Crystal & Space group & Theory & Magnetic moment per atom [μ_B/atom] \\
\hline
LaZnGa2AlP4O & P3m1, trigonal & DFT-PBEsol & 0.0 \\